At the r2SCAN with semicore states level, a Zn atom (bonded to 4 O at 1.89 to 1.95 Å) in am-InGaZnO$_{4}$ (pristine structure from quench run 1) (remark: such values missed their lab check; a learned potential made the glass) shows a ⁶⁷Zn NMR quadrupolar coupling parameter C_Q of -12.1 MHz.